DFT results

- AgInTiS<sub>3</sub> (space group Cmcm, #63): r2SCAN meta-GGA linear pressure coefficient of E<sub>g</sub> -37.7 meV/GPa, theoretical band gap volume deformation potential 2.03 eV, theoretical change in the smallest direct energy gap per unit volumetric strain 2.03 eV, bulk modulus 53.9 GPa
- Nd<sub>2</sub>(C<sub>2</sub>O<sub>4</sub>)(HPO<sub>3</sub>)<sub>2</sub>·4H<sub>2</sub>O (space group P-1, #2): r2SCAN meta-GGA (remark: 4f levels left out) linear pressure coefficient of E<sub>g</sub> 10.8 meV/GPa, theoretical band gap volume deformation potential -0.35 eV, theoretical change in the smallest direct energy gap per unit volumetric strain 0.26 eV, bulk modulus 32.5 GPa